r2SCAN with spin–orbit coupling run on Cu1 La1 Se2 (space group P21/c), n-type conduction finished: peak τ-scaled power factor σS²/τ at room temperature = 5.5 ×10¹⁰ W/(m K² s), peak τ-scaled power factor σS²/τ at 600 K = 16 ×10¹⁰ W/(m K² s), peak τ-scaled power factor σS²/τ at 900 K = 25 ×10¹⁰ W/(m K² s)
r2SCAN with spin–orbit coupling run on Li5AlS4 (space group P21/m), electrons finished: peak relaxation-time-normalized power factor at room temperature with S at least 100 μV K⁻¹ in absolute value = 6.1 ×10¹⁰ W/(m K² s)